| Formula | Symmetry | Functional | Heat of formation [eV atom⁻¹] |
|---|---|---|---|
| tetragonal Ta14Re2PdSe2 | I4/mmm | r2SCAN+rVV10 | -0.31 |